Calculated properties

niobium nitride NbN (I41md, No. 109) by r²SCAN => ordinary refractive index 4.799, refractive index for light polarized along the c axis 4.532
indium selenide In2Se5 (Cc, No. 9) by r²SCAN and r²SCAN+rVV10 => refractive index for light polarized along the b axis 2.710, index of refraction (polarization at polar angle 17° from z, azimuth 180° from x) 2.766, index of refraction (polarization at polar angle 73° from z, azimuth 0° from x) 2.853
silver magnesium indium telluride AgMg2InTe4 (I-42m, No. 121) by r²SCAN => ordinary refractive index 2.595, refractive index for light polarized along the c axis 2.558
BeSO4 (I-4, No. 82) by r²SCAN => ordinary refractive index 1.528, refractive index for light polarized along the c axis 1.536
ordered MgTe0.5Se0.5 (P3m1, No. 156) by r²SCAN => ordinary refractive index 2.152, refractive index for light polarized along the c axis 2.176
rhombohedral Ca3SiO5 by r²SCAN => ordinary refractive index 1.742, refractive index for light polarized along the c axis 1.738; vs measured: refractive index = 1.722 (hexagonal, at 589 nm, in the basal plane), refractive index = 1.718 (hatrurite, at 589 nm, along c)
Cu3TaSe3S (R3m) by r²SCAN => ordinary refractive index 2.537, refractive index for light polarized along the c axis 2.516
C5H9LuN2O8 (C2221, No. 20) by r²SCAN => refractive index for light polarized along the a axis 1.588, refractive index for light polarized along the b axis 1.625, refractive index for light polarized along the c axis 1.554